DFT results

When the reaction N-H* + MoO2Br2 → N-MoO2Br* + HBr at a full inhibitor layer of acetylacetone (enol) (bound by Hacac + NH2* → C5H7O2* + NH3; 3.4 per nm²) on amorphous Si3N4 film surface with NH2 and NH site densities of 4.3 and 4.3 nm⁻², respectively (1.16 nm² cell, gas at 10 Pa) is calculated with transition-state theory on HSE06-D3(BJ)//r2SCAN+rVV10 (remark: not checked against measurements; a higher saddle may lie on the way; an unconfirmed saddle; its edge-sharing tetrahedra may be unusually reactive; one patch of a glass that a learned potential made; other bonds change too; the slab has a lower form; with estimated vibrations), the log10(k_rev/s⁻¹) at 400 °C is 4.3.
When the reaction O-H* + Hf(OtBu)4 → O-Hf(OtBu)3* + tBuOH (Hf(OtBu)4 = tetrakis(tert-butoxo)hafnium) at a full inhibitor layer of butylphosphonic acid (bound by BuPO3H2 + OH* → PC4H10O3* + H2O; 3.3 per nm²), less one molecule per cell, on non-crystalline HfO2 with 6.7 surface OH groups per square nanometer (1.19 nm² cell, gas at 10 Pa) is calculated with transition-state theory on r2SCAN+rVV10 (remark: not checked against measurements; a surface atom is drawn up, over an unknown barrier; an unconfirmed saddle; one patch of a glass that a learned potential made; with estimated vibrations), the log10(k_rev/s⁻¹) at 250 °C is 11.7 and the decadic logarithm of the reaction probability per incident molecule at 250 °C is -6.9.